- VYB<sub>4</sub> in P6/mmm, #191: PET-OMAD-S (machine-learned potential) shear modulus (VRH average) 190.2 GPa, Hill-averaged Young's modulus 435.4 GPa, elastic constant C<sub>11</sub> 483.8 GPa, elastic constant C<sub>12</sub> 50.05 GPa, elastic constant C<sub>13</sub> 105.6 GPa, elastic constant C<sub>33</sub> 354.9 GPa